Calculated properties

We ran r²SCAN+rVV10 on Li2HgSiTe4 (No. 121) and found that its bulk modulus is 31 GPa.
We ran r²SCAN+rVV10 on MgInAlS4 (No. 74) and found that its bulk modulus is 81 GPa.
We ran r²SCAN+rVV10 on InGePS (No. 186) and found that its bulk modulus is 34 GPa.
We ran r2SCAN on NaCaTiTaO6 (No. 4) and found that its bulk modulus is 150 GPa.